Simulation summary

Within r²SCAN on r²SCAN+rVV10 geometries, a Cl atom (bonded to 3 Rh of the surface; one of 2 alike) of reacted Si2Cl6 (split into 2 × Cl2Si (on Rh) and 2 × Cl (on Rh)) on bare Rh(111) (coverage 1.01 per nm²) (remark: other products may be lower) is found to have an atoms-in-molecules (AIM) charge on Cl in the ground state of -0.39 e, a net Bader charge of the core-ionized chlorine atom, core-hole charge included of 0.00 e and an increase in the adsorbate's Bader electron population with the core hole (an overestimate of the charge transfer) of 0.71.

gaseous NiS⁻ (doublet, anion of: nickel monosulfide) was studied in ωB97X-D3(BJ) (remark: a ground state's spin is unsure), where its Ni Hirshfeld charge equals -0.23 e, its S Hirshfeld charge equals -0.77 e, its Hirshfeld spin population ρ_spin(Ni) equals 1.00 and its Hirshfeld spin population ρ_spin(S) equals 0.00.

Within HSE06-D3(BJ)//r²SCAN+rVV10, the reaction O-[C3H9Si]* + Ir(acac)3 → O-Ir(acac)2* + [C3H9Si]acac (Ir(acac)3 = tris(acetylacetonato)iridium) at a full inhibitor layer of (dimethylamino)trimethylsilane (bound by SiMe3(NMe2) + H* → SiC3H9* + C2H7N; 2.8 per nm²), less one molecule per cell, on amorphous SiO2 surface with an OH density of 4.1 nm⁻² (supercell area of 1.45 nm²) (remark: not checked against measurements; one patch of a glass that a learned potential made; the slab has a lower form) is found to have a ΔE_rxn (separated reactants → adsorbed products) of 1.66 eV and an E(separated products) − E(separated reactants) of 2.41 eV.

Mg-doped antipolar orthorhombic Pbca ZrO2 with 3.12% Mg on the cation sites and 1.56% charge-compensating O vacancies on the O sites (σ = 0, single SQS configuration, Zr31MgO63) was studied in r²SCAN+rVV10 (remark: not checked against measurements), where its energy difference from the polar Pca2_1 phase, E − E(Pca2_1) equals -10.5 meV per formula unit.

Within HSE06 on r²SCAN+rVV10 geometries, a suspended 6-cation-layer-thick TiO2 membrane cut parallel to the (112) plane of anatase (I41/amd) (substitutional NH on O sites, 1 per side per 29 Å² cell) (remark: not checked against measurements; sensitive to the arrangement of H) is found to have a magnitude of the vacuum-level step across the film of 0.01 eV and a shift in bulk-based ionization potential from the bare-slab value (averaged over both surfaces) of -1.00 eV.

A surface Ru atom (bonded to 6 Al and 4 Ru, and to C of the adsorbate; 0.1 Å above the adsorbate-free surface's top heavy atom; one of 2 alike) beside reacted InMe3 (split into CH3In (on Al and Ru) and 2 × CH3 (on Al and Ru)) on bare RuAl(110) (coverage 1.00 per nm²) was studied in RPBE ΔSCF on r²SCAN+rVV10 geometries (remark: its lab check passed, but had no case like this; other products may be lower), where its ruthenium 3d5/2 core-electron binding energy shift (ΔCEBE) from the same level in the substrate equals 0.11 eV.

The reaction Si-H* + RuCp2 → Si-Ru(C5H5)* + CpH (RuCp2 = bis(cyclopentadienyl)ruthenium) on 4H-SiC(0001), with one H on each top Si atom (0.98 nm² cell) was studied in optB88-vdW//r²SCAN+rVV10 (remark: not checked against measurements; on the hexagonally stacked one of this polytype's two terraces; the gaseous product is hardly bound there), where its ΔE_rxn (separated reactants → adsorbed products) equals 1.96 eV.

Sn on Ge's site in zinc-blende GeSi (space group F-43m) (in the growth that favours it most, with chemical potentials relative to the elements of 0 eV for Sn and 0 eV for Ge) was studied in r²SCAN with HSE06 band edges (remark: not checked against measurements), where its E_form at the VBM (q = 0) equals 0.56 eV and its formation energy (E_F = E_g/2) equals 0.56 eV.

Within PBEsol ΔSCF on r²SCAN+rVV10 geometries, a Cl atom (bonded to Hf) of intact adsorbed HfCl4 on pristine surface of amorphous InGaZnO4 (areal coverage of 0.86 per square nanometer) (remark: not checked against measurements; one small patch, and a learned potential made the glass) is found to have a ΔBE(Cl 2p3/2) vs. Cl bonded to Hf in HfCl4(g) of -1.89 eV.

Within r²SCAN+rVV10, the reaction In* + F* + Ga(NMe2)3(g) → In(NMe2)* + GaF(NMe2)2(g) at a top In atom (originally bonded to 6 F) on InF3(01-12) facet (cell area 1.17 nm²) (remark: not checked against measurements) is found to have a ligand uptake energy (negative = exothermic) of -0.45 eV.

Within PBEsol, indium-doped wurtzite AlN (33.3% of cation sites) (σ = 0, single SQS configuration, Al32In16N48) (remark: not checked against measurements) is found to have an a lattice parameter of 3.246 Å and a c of 5.236 Å.

Within optB88-vdW//r²SCAN+rVV10, the reaction Ru(EtCp)(dmpd) → Ru(EtCp)* + dmpd* (Ru(EtCp)(dmpd) = (2,4-dimethylpentadienyl)(ethylcyclopentadienyl)ruthenium) at a full inhibitor layer of pyridine (bound by pyridine → C5H4N* + ½ H2; 4.5 per nm²), less one molecule per cell, on bare TiN(100) slab (supercell area of 1.78 nm²) (remark: not checked against measurements; a structure isn't fully relaxed; from a constrained structure, not a true saddle; its electronic state is in doubt) is found to have an activation energy from the adsorbed state of 7.18 eV.

CHCC* dissociation into CH* and C2* on the Co/Si-terminated CoSi2(110) surface was studied in r²SCAN+rVV10//rev-vdW-DF2 (remark: not checked against measurements), where its reaction energy at infinite separation of the adsorbed species equals 0.31 eV.

surface-bound SiN on silicon-terminated tetragonal WSi2(112) was studied in r²SCAN+rVV10//rev-vdW-DF2 (remark: the same calculation in rev-vdW-DF2 missed its lab check; the surface itself rearranges), where its ΔE_f (vs. NH3(g), SiH4(g), H2(g)) equals -0.10 eV.

Within CCSD(T)//PBE0-D3(BJ), the gas-phase reaction Pd(MeCp)2 → Pd(MeCp) + MeCp (remark: not checked against measurements; a ground state's spin is unsure) is found to have a bond dissociation enthalpy, ΔH_298 of 260.6 kJ mol⁻¹.

Within HSE06, the Σ3 (111)[1-10] symmetric tilt grain boundary in diamond-cubic Si (remark: not checked against measurements) is found to have a GB energy of 0.025 J/m².